Relaxed structures from a DFT study of O on P's site at the P core of the perfect 60° dislocation in InP (F-43m)

They can include metastable forms and reference structures, such as a clean host or a free molecule. Learned potentials proposed many of the starting structures, and made any amorphous part.

The defect in the dipole's cell (In288OP287), relaxed in r2SCAN:
576
Lattice="19.6787 -20.5315 -0.9592 23.5939 20.5315 0.4259 0 0 16.707" pbc="T T T"
P 23.938 -3.85 -0.056
In 26.349 -2.99 -0.058
In 19.099 -3.007 -0.017
P 21.717 -7.261 0.136
P 29.094 -7.196 0.131
In 24.123 -6.41 0.095
P 16.763 -3.913 0.13
P 31.58 -3.57 0.089
P 11.531 -0.6 0.12
P 21.506 -17.533 0.214
In 23.962 -16.656 0.203
P 24.132 -14.091 0.223
In 26.579 -13.257 0.218
P 26.642 -10.672 0.187
In 21.777 -9.821 0.204
In 29.081 -9.811 0.2
In 16.926 -6.45 0.243
In 31.522 -6.227 0.186
In 16.799 -16.679 0.273
P 16.944 -14.124 0.343
In 19.339 -13.24 0.265
P 19.376 -10.683 0.268
In 14.618 -9.834 0.402
P 14.551 -7.299 0.412
In 34.206 -2.894 0.41
P 12.242 -10.7 0.545
In 12.067 -3.063 0.488
P 42.139 -0.466 0.59
In 37.469 0.437 0.618
In 9.836 -6.601 0.654
P 34.999 -0.413 0.695
P 7.422 -7.321 0.771
P 9.813 -4.11 0.823
P 37.995 2.96 0.773
In 5.372 -2.933 0.932
In 33.442 4.073 0.943
In 35.853 7.313 0.895
P 33.437 6.58 1.006
P 6.078 -0.451 1.132
In 8.616 0.369 1.145
In 1.315 0.466 1.116
P 31.085 3.191 1.07
In 31.019 10.693 1.11
P 9.225 2.883 1.164
In 11.827 3.534 1.179
P 11.784 6.202 1.208
In 28.656 7.357 1.174
P 14.209 9.808 1.244
P 28.622 9.882 1.208
In 26.44 3.881 1.349
P 26.307 6.426 1.298
In 14.184 7.191 1.299
P 21.486 9.807 1.338
In 16.644 10.661 1.316
In 23.883 10.691 1.306
P 16.729 13.246 1.323
P 23.956 13.249 1.346
In 26.349 14.153 1.299
P 16.862 2.936 1.418
P 19.114 6.378 1.372
In 21.516 7.246 1.364
In 19.174 14.088 1.365
P 19.409 16.651 1.437
P 26.559 16.702 1.396
In 21.864 17.544 1.443
P 14.972 -0.594 1.487
P 24.099 2.956 1.456
In 19.266 3.815 1.46
P 22.176 -0.472 1.729
P 29.315 -0.418 1.71
In 17.299 0.395 1.663
In 24.537 0.427 1.709
In 22.69 -2.994 2.019
In 31.417 0.861 2.018
P 20.316 -3.868 2.084
P 27.68 -3.801 2.065
In 30.125 -2.896 2.116
P 25.377 -7.244 2.194
In 20.505 -6.418 2.228
In 27.801 -6.379 2.2
In 15.537 -3.03 2.177
In 20.343 -16.658 2.306
P 20.516 -14.1 2.349
In 22.933 -13.232 2.31
P 22.989 -10.667 2.294
P 30.281 -10.738 2.295
In 25.412 -9.818 2.267
P 18.125 -7.291 2.329
P 32.734 -7.167 2.298
P 17.926 -17.569 2.352
In 15.799 -13.23 2.44
In 18.193 -9.836 2.369
In 35.206 -6.391 2.448
P 15.803 -10.689 2.478
In 13.368 -6.482 2.524
P 13.24 -3.96 2.534
P 35.398 -3.812 2.506
In 37.913 -2.997 2.569
In 11.046 -9.9 2.651
P 11.017 -7.39 2.727
P 38.562 -0.486 2.7
In 41.012 0.431 2.683
In 34.044 0.683 2.824
In 6.291 -6.437 2.878
In 8.779 -3.163 2.942
In 36.942 3.924 2.874
P 6.382 -3.901 3.008
P 34.549 3.168 3.009
P 37.006 6.453 2.967
In 32.254 7.381 3.111
P 2.47 -0.426 3.191
In 4.947 0.461 3.219
P 5.48 2.993 3.24
In 7.993 3.791 3.249
In 29.909 4.052 3.171
P 32.217 9.894 3.184
P 9.546 -0.724 3.298
P 13.146 2.84 3.329
P 8.105 6.375 3.262
P 29.863 6.562 3.251
In 10.576 7.167 3.28
In 13.006 10.74 3.314
In 27.447 10.73 3.31
In 13.555 0.272 3.379
P 27.638 3.014 3.445
P 15.454 6.361 3.407
In 17.875 7.231 3.45
In 25.113 7.283 3.393
P 17.865 9.806 3.411
P 25.07 9.833 3.387
In 20.284 10.665 3.427
P 27.488 13.268 3.375
In 22.786 14.114 3.443
In 15.566 3.776 3.471
In 22.898 3.84 3.536
P 22.735 6.394 3.455
P 20.37 13.231 3.451
P 23.024 16.671 3.521
In 25.445 17.592 3.497
P 20.519 2.961 3.569
P 18.574 -0.467 3.783
P 25.762 -0.472 3.836
In 20.941 0.424 3.781
In 28.08 0.502 3.764
P 23.946 -3.849 4.132
In 19.076 -2.983 4.138
In 26.356 -2.991 4.125
P 21.722 -7.263 4.323
P 29.092 -7.187 4.304
In 24.127 -6.411 4.276
P 16.739 -3.898 4.273
P 31.578 -3.567 4.267
P 21.507 -17.531 4.387
In 16.799 -16.678 4.45
In 23.963 -16.657 4.367
P 24.131 -14.091 4.395
In 26.577 -13.258 4.384
In 19.34 -13.244 4.447
P 26.641 -10.672 4.36
In 21.78 -9.822 4.386
In 29.076 -9.798 4.364
In 16.921 -6.436 4.414
In 31.522 -6.223 4.363
P 11.452 -0.63 4.416
P 16.943 -14.123 4.518
P 19.38 -10.689 4.455
In 14.623 -9.85 4.584
P 14.558 -7.318 4.598
In 12.08 -3.084 4.636
In 34.204 -2.892 4.588
P 12.242 -10.708 4.72
In 9.828 -6.602 4.834
P 42.147 -0.463 4.761
In 37.467 0.437 4.795
P 34.997 -0.411 4.872
P 37.995 2.96 4.949
P 7.416 -7.322 4.951
P 9.817 -4.109 5.002
In 5.368 -2.928 5.117
In 33.441 4.068 5.12
In 35.852 7.306 5.072
P 31.083 3.184 5.247
P 33.435 6.575 5.182
P 6.066 -0.444 5.325
In 1.326 0.466 5.279
In 31.016 10.692 5.289
In 8.595 0.408 5.356
P 9.213 2.916 5.354
In 11.793 3.624 5.388
P 11.772 6.263 5.395
In 28.656 7.357 5.354
P 14.211 9.827 5.42
P 28.619 9.882 5.387
In 26.444 3.88 5.53
P 19.116 6.386 5.548
P 26.308 6.426 5.479
In 14.188 7.215 5.473
In 21.52 7.25 5.54
P 21.489 9.811 5.515
In 16.648 10.673 5.494
In 23.886 10.694 5.483
P 16.732 13.256 5.5
P 23.958 13.251 5.523
In 19.178 14.094 5.542
In 26.351 14.154 5.477
P 14.968 -0.586 5.55
P 16.86 2.948 5.599
P 24.104 2.957 5.639
In 19.267 3.823 5.635
P 19.412 16.656 5.613
P 26.558 16.704 5.577
In 21.869 17.547 5.615
In 17.29 0.405 5.813
P 22.162 -0.465 5.914
P 29.313 -0.42 5.894
In 24.528 0.425 5.892
P 20.293 -3.852 6.248
P 27.683 -3.804 6.249
In 22.675 -2.99 6.193
In 31.415 0.859 6.207
In 15.523 -3.009 6.33
In 30.127 -2.897 6.296
In 25.415 -9.82 6.445
P 25.379 -7.246 6.375
In 20.496 -6.404 6.402
In 27.803 -6.382 6.382
P 17.928 -17.568 6.529
In 20.346 -16.658 6.483
P 20.517 -14.099 6.532
In 22.936 -13.235 6.487
P 22.992 -10.67 6.474
P 30.273 -10.699 6.469
In 18.191 -9.827 6.548
P 18.117 -7.279 6.505
P 32.736 -7.161 6.477
In 15.801 -13.236 6.619
In 35.209 -6.389 6.628
P 15.807 -10.696 6.66
In 13.368 -6.484 6.699
P 13.235 -3.958 6.706
P 35.4 -3.809 6.683
In 37.916 -2.996 6.746
In 11.047 -9.906 6.825
P 11.019 -7.395 6.9
P 38.565 -0.485 6.875
In 41.016 0.432 6.855
In 34.045 0.682 7.004
In 6.295 -6.425 7.057
In 8.809 -3.139 7.123
In 36.943 3.921 7.052
P 37.008 6.449 7.144
P 6.406 -3.886 7.186
P 34.55 3.166 7.187
In 29.909 4.049 7.348
In 32.253 7.378 7.287
P 2.452 -0.426 7.369
In 4.917 0.47 7.395
P 5.462 2.999 7.417
In 7.965 3.805 7.432
P 8.094 6.388 7.439
P 29.863 6.558 7.429
In 10.547 7.227 7.448
P 32.217 9.891 7.36
P 9.569 -0.676 7.524
In 13.641 0.303 7.464
P 13.127 2.865 7.502
In 13.01 10.747 7.495
In 27.446 10.733 7.488
P 27.637 3.012 7.625
In 15.546 3.798 7.636
P 15.45 6.377 7.581
P 22.731 6.392 7.633
In 17.876 7.234 7.626
In 25.11 7.282 7.571
P 17.864 9.809 7.589
P 25.069 9.833 7.566
In 20.284 10.665 7.604
P 20.369 13.23 7.628
P 27.492 13.273 7.554
In 22.784 14.113 7.62
P 20.51 2.961 7.746
In 22.891 3.838 7.714
P 23.017 16.67 7.698
In 25.436 17.591 7.674
In 28.068 0.499 7.945
P 18.525 -0.458 7.968
P 25.748 -0.474 8.02
In 20.905 0.421 7.963
P 23.934 -3.849 8.306
In 19.062 -2.972 8.31
In 26.347 -2.992 8.302
P 16.721 -3.876 8.442
P 31.582 -3.568 8.445
P 26.643 -10.669 8.541
P 21.714 -7.258 8.497
P 29.095 -7.189 8.489
In 24.122 -6.41 8.453
In 31.524 -6.224 8.543
P 11.553 -0.63 8.538
P 21.506 -17.533 8.565
In 16.801 -16.678 8.628
In 23.96 -16.655 8.551
P 24.133 -14.09 8.575
In 26.578 -13.253 8.568
In 19.338 -13.233 8.627
P 19.373 -10.673 8.64
In 21.777 -9.819 8.562
In 29.079 -9.802 8.56
In 16.915 -6.417 8.591
P 16.945 -14.121 8.699
In 14.623 -9.849 8.76
P 14.558 -7.317 8.773
In 12.094 -3.121 8.825
In 34.207 -2.893 8.765
P 12.244 -10.709 8.895
P 42.138 -0.466 8.939
In 9.83 -6.608 9.004
In 37.471 0.438 8.972
P 7.416 -7.323 9.126
P 35.001 -0.412 9.05
P 37.996 2.961 9.128
P 9.818 -4.113 9.18
In 35.854 7.305 9.248
In 5.365 -2.932 9.29
In 33.442 4.068 9.297
P 31.085 3.186 9.424
P 33.437 6.575 9.359
P 6.037 -0.438 9.499
In 1.314 0.466 9.459
P 9.183 2.916 9.527
In 11.731 3.733 9.516
In 28.652 7.353 9.53
In 31.015 10.689 9.464
In 8.538 0.403 9.564
P 11.749 6.33 9.551
P 14.21 9.822 9.602
P 28.618 9.879 9.564
P 14.888 -0.564 9.744
In 26.436 3.875 9.708
P 19.106 6.38 9.727
P 26.303 6.421 9.657
In 14.19 7.21 9.657
In 21.511 7.244 9.718
P 21.483 9.805 9.693
In 16.647 10.666 9.675
In 23.88 10.69 9.66
P 23.954 13.247 9.701
P 16.73 13.25 9.68
In 19.176 14.089 9.721
In 26.347 14.152 9.655
P 16.841 2.958 9.761
P 24.094 2.952 9.818
In 19.256 3.819 9.811
P 19.409 16.652 9.791
P 26.553 16.703 9.752
In 21.864 17.544 9.794
In 17.22 0.425 9.997
P 22.127 -0.47 10.099
P 29.317 -0.421 10.066
In 24.501 0.42 10.072
P 20.282 -3.853 10.417
P 27.681 -3.805 10.423
In 22.665 -2.992 10.369
In 31.418 0.858 10.376
P 25.378 -7.246 10.55
In 15.498 -2.983 10.495
In 30.125 -2.898 10.472
P 22.991 -10.669 10.648
In 25.414 -9.82 10.625
In 20.489 -6.404 10.579
In 27.802 -6.382 10.561
P 17.928 -17.57 10.707
In 20.346 -16.66 10.66
P 20.519 -14.101 10.704
In 22.936 -13.234 10.666
P 30.277 -10.726 10.662
In 18.181 -9.798 10.732
P 18.097 -7.242 10.7
P 32.734 -7.168 10.655
In 15.801 -13.227 10.798
P 15.804 -10.685 10.842
In 35.206 -6.392 10.805
In 13.369 -6.495 10.877
P 13.239 -3.97 10.896
P 35.398 -3.812 10.861
In 37.913 -2.998 10.924
In 12.855 0.34 10.941
In 11.048 -9.909 10.998
In 41.014 0.43 11.035
P 11.019 -7.4 11.071
P 38.564 -0.486 11.054
In 6.281 -6.452 11.235
In 34.046 0.684 11.179
In 36.944 3.926 11.23
In 8.761 -3.199 11.301
P 37.009 6.455 11.324
P 6.364 -3.916 11.364
P 34.551 3.169 11.364
P 2.441 -0.429 11.546
In 29.909 4.049 11.525
In 32.253 7.378 11.463
P 32.217 9.891 11.536
In 4.901 0.473 11.581
P 13.014 2.855 11.573
P 5.463 2.998 11.599
In 7.966 3.811 11.616
P 8.095 6.389 11.624
P 29.863 6.559 11.604
P 9.455 -0.751 11.689
In 10.56 7.187 11.672
In 25.099 7.271 11.749
P 25.06 9.821 11.742
In 13.007 10.74 11.677
In 27.437 10.72 11.665
P 27.478 13.258 11.731
P 27.638 3.011 11.8
In 15.484 3.697 11.801
P 15.421 6.303 11.763
P 22.72 6.377 11.81
In 17.844 7.191 11.808
P 17.851 9.775 11.767
In 20.27 10.645 11.783
P 20.362 13.215 11.806
In 22.777 14.104 11.797
P 20.489 2.943 11.921
In 22.875 3.822 11.895
P 23.013 16.663 11.874
In 25.432 17.586 11.851
In 20.85 0.403 12.149
In 28.074 0.498 12.115
P 18.446 -0.481 12.152
P 25.755 -0.476 12.183
P 23.935 -3.851 12.477
In 19.054 -2.985 12.481
In 26.347 -2.994 12.475
In 24.123 -6.412 12.626
P 31.579 -3.57 12.621
P 21.506 -17.534 12.743
In 23.96 -16.657 12.733
P 26.642 -10.672 12.719
In 21.779 -9.82 12.736
In 29.079 -9.806 12.739
P 21.716 -7.26 12.667
P 29.094 -7.193 12.665
In 31.522 -6.226 12.72
P 16.678 -3.788 12.655
P 11.401 -0.591 12.728
In 16.801 -16.679 12.804
P 24.131 -14.092 12.753
In 26.576 -13.256 12.753
In 19.34 -13.239 12.797
P 19.377 -10.682 12.801
In 16.889 -6.354 12.786
P 16.945 -14.123 12.874
In 14.624 -9.835 12.944
In 34.204 -2.893 12.942
P 14.553 -7.299 12.961
In 12.077 -3.05 12.972
P 12.245 -10.697 13.075
P 42.139 -0.468 13.118
In 37.469 0.438 13.149
In 9.842 -6.617 13.183
P 34.999 -0.412 13.227
P 7.424 -7.324 13.303
P 9.84 -4.126 13.346
P 37.996 2.961 13.304
In 35.855 7.315 13.427
In 5.349 -2.941 13.473
In 33.444 4.073 13.475
P 33.439 6.581 13.536
In 1.314 0.465 13.641
P 31.087 3.19 13.601
In 31.018 10.689 13.642
P 6.004 -0.446 13.684
In 8.497 0.404 13.725
P 9.175 2.895 13.709
In 11.765 3.541 13.737
In 28.655 7.354 13.706
P 28.621 9.88 13.74
P 11.766 6.206 13.755
P 26.306 6.422 13.831
In 14.174 7.181 13.83
P 14.205 9.8 13.775
In 16.64 10.655 13.848
In 23.866 10.673 13.836
In 26.337 14.143 13.832
P 16.758 2.805 13.945
In 26.44 3.876 13.882
P 19.075 6.311 13.902
In 21.481 7.206 13.893
P 21.469 9.775 13.868
P 16.727 13.242 13.854
P 23.945 13.233 13.877
In 19.172 14.084 13.896
P 26.541 16.694 13.931
P 24.099 2.952 13.99
In 19.187 3.729 13.985
P 19.408 16.649 13.966
In 21.863 17.542 13.971
P 22.149 -0.475 14.248
P 29.319 -0.42 14.239
In 24.517 0.42 14.233
In 17.18 0.257 14.267
In 22.667 -2.998 14.54
P 20.285 -3.858 14.589
P 27.681 -3.804 14.597
In 30.125 -2.897 14.647
In 31.418 0.862 14.552
P 25.378 -7.246 14.725
In 20.495 -6.408 14.75
In 27.802 -6.382 14.736
O 15.349 -0.765 14.677
In 20.345 -16.66 14.838
In 22.934 -13.234 14.843
P 22.99 -10.669 14.824
P 30.279 -10.743 14.832
In 25.413 -9.82 14.801
P 18.11 -7.268 14.842
P 32.733 -7.173 14.83
In 15.585 -2.902 14.804
P 17.928 -17.57 14.883
P 20.517 -14.102 14.879
In 18.188 -9.818 14.891
In 15.801 -13.232 14.973
P 15.806 -10.691 15.015
In 13.393 -6.392 15.048
In 35.205 -6.395 14.98
P 35.398 -3.814 15.036
P 13.27 -3.839 15.061
In 37.914 -2.999 15.1
In 11.066 -9.873 15.18
P 38.564 -0.487 15.23
In 41.014 0.429 15.213
P 11.053 -7.356 15.257
In 6.29 -6.44 15.408
In 34.045 0.684 15.357
In 36.943 3.925 15.405
P 6.394 -3.904 15.532
In 8.797 -3.175 15.454
P 34.55 3.169 15.541
P 37.007 6.454 15.499
In 32.262 7.393 15.64
P 2.44 -0.428 15.73
In 29.913 4.058 15.701
P 32.234 9.909 15.714
P 9.591 -0.739 15.782
In 4.901 0.469 15.774
P 13.188 2.715 15.804
P 5.465 2.994 15.78
In 7.973 3.799 15.803
P 8.099 6.379 15.801
P 29.871 6.568 15.78
In 10.573 7.164 15.832
In 13.006 10.732 15.849
In 27.441 10.726 15.84
In 13.793 0.107 15.885
P 15.447 6.342 15.934
In 25.102 7.276 15.921
P 17.859 9.789 15.94
P 25.064 9.826 15.917
P 27.486 13.264 15.905
P 27.642 3.016 15.975
In 15.545 3.761 16.003
P 22.723 6.384 15.983
In 17.868 7.211 15.979
In 20.277 10.653 15.956
P 20.364 13.22 15.98
In 22.778 14.107 15.973
In 25.43 17.587 16.032
P 20.498 2.944 16.092
In 22.879 3.83 16.061
P 23.012 16.665 16.052
P 18.573 -0.502 16.343
In 20.933 0.412 16.314
In 28.076 0.502 16.289
P 25.757 -0.471 16.356
